According to r2SCAN, ScZr2NiCu2In3 (space group Amm2) has a DOS(EF) of 0.47 per eV per atom.
At the r2SCAN+rVV10 level, the sodium cerium palladium selenide NaCePdSe₃ (space group P2₁/m, #11) shows a DOS(EF) of 0.31 per eV per atom.
At the r2SCAN level, Y6Zn23 (space group Fm-3m) shows a DOS(EF) of 0.31 per eV per atom.
At the r2SCAN level, LaRhGeSi (space group P2₁/m, #11) shows a DOS(EF) of 0.51 per eV per atom.
According to r2SCAN, the La-Ru-Pt-Al compound La₂RuPt₃Al₄ (space group P4̄m2, #115) has a DOS(EF) of 0.58 per eV per atom.
At the r2SCAN level, the lanthanum yttrium hafnium nitride LaY₂HfN₄ (space group P2/m, #10) shows a DOS(EF) of 0.16 per eV per atom.
According to r2SCAN, Mg4Pt15Zn (space group P4/mmm) has a DOS(EF) of 0.93 per eV per atom.
According to r2SCAN, the Mo-Rh-Pt compound MoRh₄Pt₄ (space group I4/mmm, #139) has a DOS(EF) of 0.93 per eV per atom.
According to r2SCAN, LaPd4Au (space group Cmmm) has a DOS(EF) of 0.47 per eV per atom.
At the r2SCAN level, the Ba-Ca-Au-Sn compound Ba₂CaAu₄Sn₃ (space group P4̄m2, #115) shows a DOS(EF) of 0.40 per eV per atom.
According to r2SCAN, the Zr-Ru-Cu compound Zr₃RuCu (space group Cmcm, #63) has a DOS(EF) of 0.82 per eV per atom.
At the r2SCAN level, the Ru-Rh-Ga compound RuRh₂Ga₃ (space group P3̄m1, #164) shows a DOS(EF) of 0.21 per eV per atom.
According to r2SCAN, the Na-Li-Ba-Sn compound NaLiBaSn (space group F4̄3m, #216) has a DOS(EF) of 0.074 per eV per atom.
At the r2SCAN level, BaPdPtSn (space group R3m) shows a DOS(EF) of 0.56 per eV per atom.
At the r2SCAN level, the Sc-Rh-Ga compound Sc₃Rh₄Ga₈ (space group Fm3̄m, #225) shows a DOS(EF) of 0.37 per eV per atom.
At the r2SCAN level, Pd8Sn2Sb (space group Immm) shows a DOS(EF) of 0.39 per eV per atom.
At the r2SCAN level, the Y-Cu-Ga-Al compound Y₃CuGa₂Al₃ (space group P6̄2m, #189) shows a DOS(EF) of 0.47 per eV per atom.
According to r2SCAN, the Y-Pd-Ga compound Y₃Pd₃Ga₈ (space group C2/m, #12) has a DOS(EF) of 0.32 per eV per atom.
According to r2SCAN+rVV10, Y₅Si₂Te₂ (space group Cmce, #64) has a DOS(EF) of 0.62 per eV per atom.
At the r2SCAN level, ZrTiAs2 (space group P-6m2) shows a DOS(EF) of 0.41 per eV per atom.
According to r2SCAN, TiV2Pd9 (space group P4/mmm) has a DOS(EF) of 0.55 per eV per atom.
At the r2SCAN level, the vanadium iridium nitride V₃IrN (space group Cmcm, #63) shows a DOS(EF) of 0.76 per eV per atom.
According to r2SCAN, the Sc-Zn-Ga compound Sc₃ZnGa₂ (space group P3̄m1, #164) has a DOS(EF) of 0.52 per eV per atom.
According to r2SCAN+rVV10, the gallium bismuth arsenide Ga₄BiAs₃ (space group Amm2, #38) has a DOS(EF) of 0.010 per eV per atom.
At the r2SCAN level, ordered In₀.₅Ga₀.₅ (space group C2/m, #12) shows a DOS(EF) of 0.40 per eV per atom.
According to r2SCAN, the copper gallium germanide Cu₆GaGe (space group Pmm2, #25) has a DOS(EF) of 0.29 per eV per atom.
According to r2SCAN, the nickel uranium sulfide NiUS₃ (space group Pnma, #62) has a DOS(EF) of 0.065 per eV per atom.
At the r2SCAN level, the Ba-Ag-Zn compound BaAgZn₂ (space group R3m, #160) shows a DOS(EF) of 0.52 per eV per atom.
At the r2SCAN level, Ni4Rh4Zn (space group I4/mmm) shows a DOS(EF) of 0.73 per eV per atom.
At the r2SCAN level, the Ba-Sr-Au compound BaSr₂Au₆ (space group P6/mmm, #191) shows a DOS(EF) of 0.30 per eV per atom.
According to r2SCAN, the Y-Au-Ga compound Y₃Au₄Ga₄ (space group Immm, #71) has a DOS(EF) of 0.39 per eV per atom.
According to r2SCAN, Mn2CuZn9 (space group P-1) has a DOS(EF) of 0.36 per eV per atom.